Relaxed structures from a DFT study of Al on In's site next to Mg on In's site in In2O3 (Ia-3); on the In site with 6 O at a mean 2.18 Å and the In site with 6 O at a mean 2.19 Å

They can include metastable forms, forms that only their symmetry keeps from distorting, and reference structures, such as a clean host or a free molecule. Many lattices were held, and may come from another functional. Learned potentials proposed many of the starting structures, and made any amorphous part.

A supercell with the defect (1 Al, 62 In, 1 Mg and 96 O atoms, net moment 1 μB), relaxed in HSE06:
160
Lattice="0 -10.157 -10.157 0 -10.157 10.157 -10.157 0 10.157" pbc="T T T"
In -2.16 -10.177 -7.647
O -0.969 -11.581 -6.45
O -1.414 -8.816 -6.087
In -2.546 -12.355 -5.081
In -0.005 -10.159 -5.078
O -1.419 -13.899 -4.11
O -3.63 -8.815 -4.118
O -4.117 -11.576 -3.734
O -1.349 -11.134 -3.667
O -0.966 -6.497 -3.743
In -0.003 -12.708 -2.885
In -2.192 -5.074 -2.552
In -2.192 -15.26 -2.537
In -2.889 -10.157 -2.545
In -0.019 -17.894 -2.166
In -5.13 -12.666 -2.193
O -3.738 -14.26 -1.429
O -6.548 -11.105 -1.442
O -1.347 -9.179 -1.423
O -4.108 -8.737 -1.351
O -0.914 -3.603 -1.358
O -0.965 -13.846 -1.347
O -1.414 -16.633 -0.971
O -3.696 -11.499 -0.975
O -1.416 -6.396 -0.973
In 0 -15.267 -0.008
In -2.549 -13.043 -0.012
In -7.622 -12.273 0.007
In -0.001 -10.156 0
In -5.113 -10.147 -0.033
In -2.541 -7.959 -0.004
In -5.078 -5.085 -0.001
In -2.508 -2.84 -0.008
Al -0.047 -20.256 0.069
O -1.309 -1.25 0.85
O -3.647 -16.59 0.965
O -1.429 -11.502 0.961
O -6.498 -8.811 0.964
O -3.646 -6.413 0.968
O -0.835 -19 1.283
O -4.114 -13.808 1.34
O -8.886 -10.983 1.325
O -0.964 -8.727 1.342
O -4.095 -3.642 1.336
O -1.346 -14.271 1.408
O -6.07 -11.559 1.351
O -3.738 -9.187 1.408
O -6.427 -6.064 1.411
O -1.335 -4.055 1.405
In -0.004 -12.7 2.189
In -5.073 -7.613 2.192
In -2.883 -15.235 2.532
In -7.299 -10.143 2.527
In -2.189 -10.147 2.54
In -2.873 -5.061 2.531
In -5.084 -12.688 2.881
In -10.139 -7.647 2.861
In -5.081 -2.536 2.884
O -1.334 -16.22 3.636
O -3.726 -0.97 3.648
O -4.103 -16.65 3.731
O -6.419 -14.259 3.656
O -9.185 -13.8 3.722
O -0.954 -11.567 3.737
O -3.737 -11.119 3.652
O -8.807 -9.195 3.681
O -6.05 -8.735 3.728
O -4.1 -6.496 3.731
O -1.34 -6.038 3.651
O -6.424 -4.099 3.66
O -3.657 -13.885 4.099
O -6.51 -11.495 4.102
O -1.407 -8.81 4.112
O -8.729 -6.43 4.094
O -3.658 -3.735 4.106
In -5.083 -20.304 5.082
In -2.532 -17.432 5.065
In -5.076 -15.231 5.079
In -7.618 -13.044 5.082
In -2.546 -12.338 5.063
In -5.079 -10.155 5.081
In -7.613 -7.961 5.083
In -2.535 -7.276 5.078
In -5.081 -5.078 5.075
In -7.626 -2.857 5.101
O -6.497 -16.566 6.042
O -1.431 -13.893 6.032
O -8.744 -11.509 6.05
O -3.647 -8.82 6.062
O -6.499 -6.423 6.052
O -6.054 -13.817 6.425
O -4.107 -11.578 6.428
O -9.192 -8.739 6.427
O -0.971 -6.532 6.439
O -6.056 -3.657 6.422
O -6.406 -19.333 6.497
O -3.731 -16.208 6.495
O -8.813 -14.282 6.514
O -1.358 -11.113 6.478
O -6.422 -9.187 6.504
O -3.738 -6.051 6.497
O -8.824 -4.113 6.495
In -0.02 -12.678 7.207
In -5.083 -17.785 7.258
In -5.071 -7.62 7.276
In -7.279 -15.268 7.625
In -7.968 -10.159 7.618
In -2.866 -10.169 7.649
In -7.272 -5.071 7.617
In -5.081 -12.704 7.961
In -10.155 -7.61 7.964
O -8.813 -16.317 8.734
O -3.706 -14.257 8.74
O -6.43 -11.133 8.737
O -8.81 -6.04 8.74
O -6.059 -16.683 8.819
O -9.197 -11.58 8.811
O -4.091 -8.739 8.815
O -6.046 -6.494 8.811
O -1.309 -9.324 8.877
O -9.509 -1.32 9.002
O -6.5 -13.907 9.183
O -3.676 -11.507 9.196
O -8.736 -8.807 9.192
O -6.521 -3.713 9.193
O -8.88 -19.193 9.307
In -7.657 -17.509 10.149
In -5.078 -5.071 10.15
In -7.62 -12.357 10.154
In -5.081 -10.155 10.156
In -2.51 -8.004 10.176
In -7.615 -7.263 10.158
In -10.145 -5.053 10.153
O -8.741 -13.905 11.115
O -6.486 -8.806 11.12
O -8.725 -3.671 11.112
O -9.185 -16.669 11.495
O -6.051 -11.574 11.5
O -9.187 -6.467 11.503
O -8.813 -11.13 11.574
O -3.7 -9.19 11.58
O -6.423 -6.038 11.574
In -5.071 -7.612 12.349
In -10.126 -2.48 12.312
In -7.95 -15.237 12.689
In -7.272 -10.152 12.696
In -7.962 -5.063 12.699
In -10.149 -7.613 13.047
O -8.806 -9.188 13.824
O -9.182 -13.807 13.891
O -6.045 -8.732 13.878
O -6.509 -11.495 14.268
O -8.731 -6.423 14.267
In -10.151 -15.244 15.217
In -10.154 -5.09 15.242
In -10.123 -10.146 15.269
In -7.615 -7.971 15.261
O -8.716 -11.492 16.328
O -9.151 -8.751 16.617
Mg -7.885 -10.067 17.691
